First-principles data

Task: estimate the PBE0-D3(BJ) result for the gas-phase reaction Hf(SiMe3)Cl3 → HfCl3 + SiMe3 (remark: not checked against measurements).
Answer: enthalpy of bond dissociation at 298 K 249.9 kJ mol⁻¹ and reaction entropy at a temperature of 298 K and a pressure of 1 bar 174 J/(mol K)

Task: estimate the CCSD(T)//PBE0-D3(BJ) result for the gas-phase reaction SnMe3(SiCl3) → SnMe3 + SiCl3.
Answer: enthalpy of bond dissociation at 298 K 295.1 kJ mol⁻¹

Task: estimate the ωB97M(2)//PBE0-D3(BJ) result for the gas-phase reaction SiEt3 → SiEt2 + Et.
Answer: enthalpy of bond dissociation at 298 K 246.9 kJ mol⁻¹

Task: estimate the CCSD(T)//PBE0-D3(BJ) result for the gas-phase reaction AlMe3(AsH3) → AlMe3 + AsH3.
Answer: enthalpy of bond dissociation at 298 K 31.1 kJ mol⁻¹

Task: estimate the r2SCAN-D4//PBE0-D3(BJ) result for the gas-phase reaction SiH3(tBu) → SiH3 + tBu.
Answer: enthalpy of bond dissociation at 298 K 290.9 kJ mol⁻¹

Q: What does PBE0-D3(BJ) give for the gas-phase reaction SnCl4(NHMe2) → SnCl4 + HNMe2 (remark: not checked against measurements)?
A: The enthalpy of bond dissociation at 298 K is 80.4 kJ mol⁻¹ and the reaction entropy at a temperature of 298 K and a pressure of 1 bar is 162 J/(mol K).

Task: estimate the r2SCAN-D4//PBE0-D3(BJ) result for the gas-phase reaction InH2Cl → InHCl + H (remark: not checked against measurements).
Answer: enthalpy of bond dissociation at 298 K 277.0 kJ mol⁻¹

Q: What does ωB97M(2)//PBE0-D3(BJ) give for the gas-phase reaction Fe(PF3)4 → Fe(PF3)3 + PF3 (remark: this method missed its lab check)?
A: The enthalpy of bond dissociation at 298 K is 183.5 kJ mol⁻¹.

Q: What does ωB97M(2)//PBE0-D3(BJ) give for the gas-phase reaction YCp3(SMe2) → YCp3 + Me2S (remark: not checked against measurements)?
A: The enthalpy of bond dissociation at 298 K is 66.7 kJ mol⁻¹.

Task: estimate the ωB97M(2)//PBE0-D3(BJ) result for the gas-phase reaction TePh2 → TePh + Ph (remark: not checked against measurements).
Answer: enthalpy of bond dissociation at 298 K 274.5 kJ mol⁻¹

Task: estimate the CCSD(T)//PBE0-D3(BJ) result for the gas-phase reaction ZrCl(NMe2)3 → ZrCl(NMe2)2 + NMe2 (remark: not checked against measurements).
Answer: enthalpy of bond dissociation at 298 K 382.1 kJ mol⁻¹

Q: What does ωB97M-V//PBE0-D3(BJ) give for the gas-phase reaction BMe3(thf) → BMe3 + THF (thf: tetrahydrofuran) (remark: this method missed its lab check)?
A: The enthalpy of bond dissociation at 298 K is 33.1 kJ mol⁻¹, the Gibbs free energy of reaction at 298 K and 1 bar is -23 kJ mol⁻¹, the Gibbs free energy of reaction at 500 K and 1 bar is -59 kJ mol⁻¹ and the Gibbs free energy of reaction at 700 K and 1 bar is -93 kJ mol⁻¹.

Q: What does PBE0-D3(BJ) give for the gas-phase reaction SnF4(PMe3) → SnF4 + PMe3 (remark: not checked against measurements)?
A: The enthalpy of bond dissociation at 298 K is 140.0 kJ mol⁻¹ and the reaction entropy at a temperature of 298 K and a pressure of 1 bar is 151 J/(mol K).

Q: What does CCSD(T)//PBE0-D3(BJ) give for the gas-phase reaction Ga(SiCl3)Cl2 → GaCl2 + SiCl3 (remark: not checked against measurements)?
A: The enthalpy of bond dissociation at 298 K is 283.5 kJ mol⁻¹.

Q: What does r2SCAN-D4//PBE0-D3(BJ) give for the gas-phase reaction Al(NH2)2(NMe2) → Al(NH2)(NMe2) + NH2 (remark: not checked against measurements)?
A: The enthalpy of bond dissociation at 298 K is 420.9 kJ mol⁻¹.

Task: estimate the PBE0-D3(BJ) result for the gas-phase reaction SbH2(NMe2) → SbH2 + NMe2 (remark: not checked against measurements).
Answer: enthalpy of bond dissociation at 298 K 193.1 kJ mol⁻¹ and reaction entropy at a temperature of 298 K and a pressure of 1 bar 169 J/(mol K)